V7W5 (Cmmm, No. 65) by PET-OMat-S (machine-learned potential) => softest optical mode frequency at q = 0 (negative if unstable) 69.28 1/cm
CoPt3Ni2Ti3 (Imm2) by MACE-MPA-0 (machine-learned potential) => softest optical mode frequency at q = 0 (negative if unstable) -112.3 1/cm
IrCu4Ag4 (I4/mmm, No. 139) by PET-OMat-S (machine-learned potential) => softest optical mode frequency at q = 0 (negative if unstable) 69.60 1/cm
CoCuSn6 (R-3) by PBEsol => softest optical mode frequency at q = 0 (negative if unstable) 33.68 1/cm
C7H13Cl2N (P2_12_12_1, No. 19), under an applied pressure of 1 GPa by r2SCAN+D3(BJ) => softest optical mode frequency at q = 0 (negative if unstable) 30.31 1/cm
C9H5N (P-1, No. 2), under an applied pressure of 2 GPa by PET-OMat-S+D3(BJ) (machine-learned potential) => softest optical mode frequency at q = 0 (negative if unstable) 52.47 1/cm
Ti5Co4Cu (P4/mmm, No. 123) by EAM (force field) => softest optical mode frequency at q = 0 (negative if unstable) 79.61 1/cm
C6H4Br2O2Se (Pc), at 1.5 GPa by rVV10 => softest optical mode frequency at q = 0 (negative if unstable) 30.25 1/cm
Ti3NbRu2 (P4/mmm, No. 123) by PBEsol => softest optical mode frequency at q = 0 (negative if unstable) 110.9 1/cm
Ti6Al2P (P-62m) by PET-OMat-S (machine-learned potential) => softest optical mode frequency at q = 0 (negative if unstable) 147.2 1/cm
CdB2O4 (I4/m) by MACE-MPA-0 (machine-learned potential) => softest optical mode frequency at q = 0 (negative if unstable) 85.99 1/cm
TiPdGe (P-6m2) by SevenNet-0 (machine-learned potential) => softest optical mode frequency at q = 0 (negative if unstable) 79.05 1/cm
Sc2CrCu9 (P4/mmm, No. 123) by PET-OMat-S (machine-learned potential) => softest optical mode frequency at q = 0 (negative if unstable) 39.43 1/cm
V3Co2Ga3 (P-62m) by PET-OMat-S (machine-learned potential) => softest optical mode frequency at q = 0 (negative if unstable) 122.1 1/cm
Sc2SbS (R-3m) by SevenNet-l3i5 (machine-learned potential) => softest optical mode frequency at q = 0 (negative if unstable) 102.9 1/cm
Cs2PdH6 (Fm-3m, No. 225) by SOGGA => softest optical mode frequency at q = 0 (negative if unstable) 57.46 1/cm, average ε_∞ 2.928, polarization-averaged long-wavelength refractive index 1.711, signed birefringence (n_ε − n_ω) 0.000